DFT results

When interstitial K ($\mathrm{K_{i}}$) diffusion in zincblende boron nitride (1+ charge state) is calculated with CCSD(T) embedded in RPA+ (remark: The program warned of close_contact; this method missed its lab check), the migration energy E$_m$ for 3D transport is 1.47 eV.
We ran r2SCAN meta-GGA on migration of the $\mathrm{Cl_{O}}$–$\mathrm{Va_{O}}$ pair in corundum alumina (1+ charge state) (remark: At the highest saddle the closed shell isn't the lowest electronic state; this method missed its lab check) and found that its migration energy barrier E$_m$ within the (0 0 1) plane is 4.98 eV.
When migration of the $\mathrm{O_{Si}}$–$\mathrm{Va_{Si}}$ pair in diamond-cubic silicon in #227 (1- charge state, unpaired electrons: 1) is calculated with HSE06 hybrid DFT (remark: The program warned of excitonic_instability at the lowest form or on the highest hop, so an electronic state may not be the lowest; In HSE06 the form with 3 unpaired electrons is 0.09 eV lower, and its own barrier is 2.28 eV), the migration barrier for 3D percolation is 1.77 eV and the highest saddle-point energy for solute jumps is 1.70 eV.
We ran HSE06 on a learned potential's paths on O vacancy ($\mathrm{Va_{O}}$) diffusion in hexagonal AlBa$_2$InO$_5$ in #194 (ion charge: -2, path: the easiest) and found that its E$_m$ is 0.50 eV.